Calculated properties

a polar o-phase (Pca21) Hf0.5Zr0.5O2 (111) film with 4 layers of metal ions and vacuum on both sides (polar axis c, Hf and Zr in alternate planes, with 1 × (OH⁻ added on the positive face and H⁺ added on the negative face) per 45 Å² cell) was studied in r²SCAN+rVV10 (remark: not checked against measurements), where its average bond length of 2-fold coordinated O at the positive polar surface equals 2.02 Å, its average Bader charge of O_2c on the P+ surface equals -1.28 e, its average bond length of 3-fold coordinated O at the positive polar surface equals 2.18 Å, its average Bader charge of O_3c on the P+ surface equals -1.33 e, its average bond length of 4-fold coordinated O at the positive polar surface equals 2.19 Å and its average Bader charge of O_4c on the P+ surface equals -1.35 e. Within HSE06, interstitial P in HfO2 in Pca21 is found to have a nearest-neighbour distance d_NN of P (neighbour: O), charge +5 of 1.68 Å, a nearest-neighbour distance d_NN of P (neighbour: O), charge +3 of 1.57 Å, a nearest-neighbour distance d_NN of P (neighbour: O), charge +1 of 1.62 Å, a nearest-neighbour distance d_NN of P (neighbour: O), charge -1 of 1.70 Å and a nearest-neighbour distance d_NN of P (neighbour: Hf), charge -3 of 2.38 Å. Within r2SCAN, Y3Ge5 in Fdd2 (axes a < c < b) is found to have a unit-cell parameter a of 5.771 Å, a lattice parameter b of 17.350 Å and a unit-cell parameter c of 13.754 Å. Within PBEsol (partly with r²SCAN force constants) + T-matrix and Boltzmann transport, C on In's site in zinc-blende InAs in F-43m (charge +1, no free-carrier scattering, 1e20 defects/cm³) (remark: the same calculation in r2SCAN missed its lab check on dopants that give free carriers; from a small supercell, whose images affect the defect strongly; the host's gap nearly or wholly closes in this functional) is found to have a lattice thermal conductivity at 300 K with defect scattering from the mass difference only of 16.3 W/m·K. loss of a neutral Hf atom on electron ionization of gaseous Hf(NCO) to leave NCO⁺ and 2 free electrons was studied in r²SCAN-D4//ωB97X-D3(BJ) (remark: not checked against measurements; an atom's spin-orbit lowering may be too small), where its 0 K thermochemical threshold energy equals 16.95 eV. Within rev-vdW-DF2//r²SCAN+rVV10, the reaction Ge2H6(g) → Ge2H5* + H* (dissociative adsorption) at neighbouring atoms of two dimers in one row (bare Si and bare Si) on otherwise hydrogen-covered silicon (001)-(2×1) surface (2.36 nm² cell) (remark: not checked against measurements) is found to have a precursor-state adsorption energy before reaction (negative = bound) of -0.45 eV and a reaction energy relative to the separated reactants of -2.72 eV. the reaction Mo(NH2)(Cp)* + H* → Mo(NH2)* + CpH* on Mo/N-terminated β-Mo2N(001) was studied in rev-vdW-DF2 (remark: this method missed its lab check; only an estimate, as no saddle converged), where its E_TS − E_IS, with the reactants adsorbed separately as the initial state equals 2.26 eV. A freestanding (110) thin film (t = 0.23 nm) of tantalum in Im-3m (1 atomic layer, 300 K, current along [001]) was studied in RPBE on rescaled r²SCAN geometries (remark: not checked against measurements), where its ballistic conductance per unit width at E − E_F = -0.2 eV equals 8.34 G₀/nm, its ballistic conductance per unit width at E − E_F = -0.1 eV equals 8.10 G₀/nm, its ballistic conductance per unit width at E − E_F = +0.1 eV equals 8.06 G₀/nm and its ballistic conductance per unit width at E − E_F = +0.2 eV equals 7.97 G₀/nm.